Calculated properties

According to HSE06, LiAgTe [F-43m] has a theoretical band gap of 1.11 eV.
At the r2SCAN level, CoRh2Te2 [Ibam] shows a N_3d(EF) of Co in states/(eV·Co atom) of 0.82, a N_4d(EF) of Rh in states/(eV·Rh atom) of 0.70, a N_5s(EF) of Te in states/(eV·Te atom) of 0.039 and a N_5p(EF) of Te in states/(eV·Te atom) of 0.26.
At the r2SCAN level, SrN2 [C2/c] shows an elastic constant C11 of 113 GPa, an elastic constant C12 of 40.8 GPa, an elastic constant C13 of 42.7 GPa, an elastic constant C22 of 116 GPa, an elastic constant C23 of 51.1 GPa and an elastic constant C33 of 106 GPa.
At the r2SCAN level, Sr7Cu44As23 [Fm-3m] shows a wavelength of the reflectance dip of 690 nm and a reflectance R(λ_dip) of 38 %.
At the r2SCAN level, Hf4AlC2Bi [P-6m2] shows a DOS(EF) of 0.26 per eV per atom.
At the r2SCAN level, SrNi3Ga2 [P6/mmm] shows a DOS(EF) of 0.25 per eV per atom.
According to r2SCAN, Na2Zn2TeO6 [C2/m] has a me* (DOS) of 0.41 mₑ, a Nc at 300 K of 6.5e+18 cm⁻³, an energy difference between the first and second conduction bands of 3.62 eV, an effective mass of holes of 3.6 mₑ, a hole DOS effective mass of 6.5 mₑ and an effective DOS Nv (T = 300 K) of 4.2e+20 cm⁻³.
According to r2SCAN+U, Mg2FeSbO6 [R3] has a ⟨μ_spin(Fe)⟩ including induced moments of 5 μB.
According to r2SCAN, YPdCuSn2 [I-4m2] has a Re(ε) at 633 nm of -2.0 and an ε″(633 nm) of 13.
According to r2SCAN, YZn5 [P6/mmm] has a mean Bader charge on yttrium atoms of 1.66 e and a mean Bader charge on zinc atoms of -0.33 e.
According to r2SCAN+rVV10, K8Sb2Se [Immm] has a mean atomic volume of 37.7 A^3/atom.
According to r2SCAN, Mg3NiGa3 [C2/m] has an average Bader volume per Mg atom of 7.0 Å³, an average Bader volume per Ni atom of 20.3 Å³ and an average Bader volume per Ga atom of 27.9 Å³.
At the r2SCAN+rVV10 level, C8H20Cl3NPd [Immm] shows a nitrogen 2p occupation number per atom of 2.8, a mean energy of the filled nitrogen 2p states measured from the valence band edge of -6.47 eV, a hydrogen 1s occupation number per atom of 0.7, a mean energy of the filled hydrogen 1s states measured from the valence band edge of -4.99 eV, a palladium 4d occupation number per atom of 8.8 and a mean energy of the filled palladium 4d states measured from the valence band edge of -1.53 eV.
According to r2SCAN+rVV10, RbICl4 [I4/mcm] has an I quadrupolar coupling constant CQ (absolute value) of 3041 MHz, an I NQR frequency ν_NQR (highest line) of 912 MHz, a principal EFG component Vzz at the Cl site of 23.4 ×10²¹ V/m², a Cl-site field-gradient asymmetry parameter of 0.02, a Cl quadrupolar coupling constant CQ (absolute value) of 46.3 MHz and a Cl NQR frequency ν_NQR (highest line) of 23.1 MHz.
At the r2SCAN shifted to the HSE06 gap level, Na3BiCr2S6 [C2/m] shows a n (λ = 589 nm, E nearly ⊥ ab) of 2.74, a refractive index at 589 nm in a direction 4° from the a axis of 3.10 and a RI at 589 nm (along b) of 3.26.
At the r2SCAN level, Ba3Ag9Zn2 [Immm] shows an unscreened free-carrier plasma energy ħω_p of 3.63 eV, a lowest bare plasma energy over all polarisations of 2.66 eV, a lowest plasmon frequency of 7.45 eV, a −Re(ε)/Im(ε) at a wavelength of 633 nm of 0.82, an αs (opaque sample) of 33 % and a luminous transmittance T_lum for a 10 nm thin film of 38 %.
According to r2SCAN shifted to the HSE06 gap, HgAl2O4 [I-4] has a direct optical absorption onset E_onset at 1 μm⁻¹ of 3.70 eV, a theoretical excess of the optical onset over the energy gap of 0.69 eV, a direct optical absorption onset E_onset at 10 μm⁻¹ of 4.34 eV, a direct-transition absorption coefficient α(589 nm) of 0.00 per μm and a theoretical maximum power conversion efficiency of a 0.5 μm thick solar cell from direct absorption of 0.4 %.
At the r2SCAN level, AcSnRuO6 [P-31c] shows a mean Bader charge on actinium atoms of 2.42 e, a mean Bader charge on tin atoms of 2.55 e, a mean Bader charge on ruthenium atoms of 2.15 e and a mean Bader charge on oxygen atoms of -1.19 e.
According to r2SCAN+U shifted to the HSE06 gap, Ba3U4O12 [C2/m] has a theoretical excess of the optical onset over the energy gap of 0.02 eV, a direct optical absorption onset E_onset at 10 μm⁻¹ of 2.50 eV, a direct-transition absorption coefficient α(589 nm) of 0.00 per μm and a theoretical maximum power conversion efficiency of a 0.5 μm thick solar cell from direct absorption of 15.1 %.
At the r2SCAN+rVV10 level, Na2CaCdSb2 [Pmc21] shows a cadmium 4d occupation number per atom of 10, a mean energy of the filled cadmium 4d states measured from the valence band edge of -9.02 eV, an antimony 5s occupation number per atom of 1.8, a mean energy of the filled antimony 5s states measured from the valence band edge of -8.89 eV, an antimony 5p occupation number per atom of 4.8 and a mean energy of the filled antimony 5p states measured from the valence band edge of -1.82 eV.
According to r2SCAN, Ba2Mg12Si7 [P-3] has a first-neighbor distance r(Mg–Si) of 2.66 Å and a first-neighbor distance r(Ba–Si) of 3.46 Å.
At the r2SCAN level, the Mössbauer signal from 99Ru nuclei in NbRuRhGa [F-43m] shows a ruthenium isomer shift referenced to metallic ruthenium of -0.34 mm/s and a nuclear quadrupole coupling constant of ruthenium of 0.00 mm/s.
At the r2SCAN level, CaCoNi [Imma] shows an Im ε_inter at ħω = 3 eV of 9.8 and an Im ε_inter at ħω = 5 eV of 6.1.
According to r2SCAN, Ac2ONF [P3m1] has an actinium 6d occupation number per atom of 1.3, a mean energy of the filled actinium 6d states measured from the valence band edge of -2.45 eV, an actinium 5f occupation number per atom of 0.4, a mean energy of the filled actinium 5f states measured from the valence band edge of -2.29 eV, an oxygen 2p occupation number per atom of 4.6 and a mean energy of the filled oxygen 2p states measured from the valence band edge of -2.87 eV.
At the r2SCAN level, Zr4NiPd [P4/mcc] shows a zirconium 4d occupation number per atom of 3.1, a zirconium 4d band centre (filled states only, Fermi level at zero) of -1.52 eV, a nickel 3d occupation number per atom of 8.8, a nickel 3d band centre (filled states only, Fermi level at zero) of -2.42 eV, a palladium 4d occupation number per atom of 9.2 and a palladium 4d band centre (filled states only, Fermi level at zero) of -4.00 eV.
According to r2SCAN+rVV10, HgC4N2H4Cl2 [C2/m] has an elastic constant C11 of 35.6 GPa, an elastic constant C12 of 8.3 GPa, an elastic constant C13 of 18.4 GPa, an elastic constant C22 of 56.3 GPa, an elastic constant C23 of 10.1 GPa and an elastic constant C33 of 33.8 GPa.
At the r2SCAN level, MgMn5Se6 [C2/m] shows a hole effective mass at 12° from [101] of 0.41 mₑ, a hole effective mass at 12° from [10−1] of 0.46 mₑ and an effective mass of holes in the b direction of 0.68 mₑ.
According to r2SCAN, Sc3ZrAl2 [P4/mmm] has a ρ × λ (worst axis) of 43.6 ×10⁻¹⁶ Ω m².
According to r2SCAN, SrCaCu4Al2 [P-6m2] has an unscreened free-carrier plasma energy ħω_p of 5.89 eV, a lowest bare plasma energy over all polarisations of 2.72 eV, a lowest plasmon frequency of 3.26 eV, an energy width of the transparent range above the plasmon of 0.00 eV, a −Re(ε)/Im(ε) at a wavelength of 633 nm of 0.99 and an αs (opaque sample) of 31 %.
At the r2SCAN level, La2Pt4ZnGe3 [P-4m2] shows a mean atomic volume of 19.4 A^3/atom.
According to r2SCAN+rVV10, AuOsBr6 [C2/m] has a conduction-band effective mass of 2.10 mₑ.
According to r2SCAN, Mg4InGa2 [R-3m] has a mean atomic volume of 21.4 A^3/atom.